Computed values

| compound | symmetry | case | functional | remark | result |
|---|---|---|---|---|---|
| trigonal HfRhGe | P31m | Zn incorporated on the Ge sublattice (Zn_Ge) (next to 3 Hf and 6 Rh), 1 in 9 | AM05 | doubtful: it includes the strain energy of another functional's geometry | substitution energy E_sub 0.5 eV |
| rhombohedral IrO3 | R-3c | neutral O-site vacancy (V_O), 32-atom cell, O-rich | PBEsol | - | E_form 2.4 eV |